First-principles data

Cs2Ge4NiPt3 (space group P1), (010) surface, spin polarization neglected; DFT-r2SCAN; specific surface energy 0.4 J m⁻²
As4BF4O6Rb (space group F-43m), (110) surface; DFT-r2SCAN; specific surface energy 0.0 J m⁻²